TiNbCAs(11-20) surface in P-3m1, #164, 8.1 Å thick film
functional: DFT (PBEsol)
E_vac − EF: 4.14 eV

RuPtP in F-43m, (110) surface, 15.7 Å film
functional: DFT (PBEsol)
E_vac − EF: 4.96 eV

HgTl in Pm-3m, (110) surface, 5.3 Å film
functional: vdW-DF
E_vac − EF: 3.17 eV

AuAg4Al(010) surface in Cmmm, #65, 12.5 Å thick film
functional: HSE03
E_vac − EF: 4.24 eV

Mg4Ag5Zn(110) surface in P4/mmm, #123, 6.9 Å thick film
functional: r2SCAN meta-GGA
E_vac − EF: 4.09 eV

Sc2Pd2Sn in P4/mbm, (100) surface, 15.0 Å film
functional: r2SCAN meta-GGA
E_vac − EF: 3.45 eV

Sc2GeSe(10-10) surface in R-3m, #166, 6.6 Å thick film
functional: DFT-LDA
E_vac − EF: 4.02 eV

SrAu2Al2, (100) slab, thickness: approx. 9 Å, indexing: ordered cell, substitution: In for outermost Al
functional: r2SCAN meta-GGA
E_vac − EF: 3.95 eV

BaNiCu2 in R3m, (11-20) surface, 8.3 Å film
functional: DFT (PBEsol)
E_vac − EF: 2.96 eV

YGe(100) surface in Pnma, #62, 15.8 Å thick film
functional: HSEsol
E_vac − EF: 2.33 eV

ScHf2N3(10-10) surface in P-3m1, #164, 8.2 Å thick film
functional: r2SCAN+SOC
E_vac − EF: 4.15 eV

SrPdNiZn in R3m, (11-20) surface, 4.3 Å film
functional: DFT-LDA
E_vac − EF: 3.57 eV

Zr2Pd3NiAl2(11-20) surface in P3m1, #156, 4.2 Å thick film
functional: r2SCAN+rVV10
E_vac − EF: 4.40 eV

Nb2O3(100) surface in C2/c, #15, 8.2 Å thick film
functional: r2SCAN meta-GGA
E_vac − EF: 4.17 eV

LiLaSn2 in Cmcm, (001) surface, 11.3 Å film
functional: DFT (PBEsol)
E_vac − EF: 3.76 eV

TaSiP in P4/nmm, (100) surface, 5.1 Å film
functional: HISS
E_vac − EF: 5.00 eV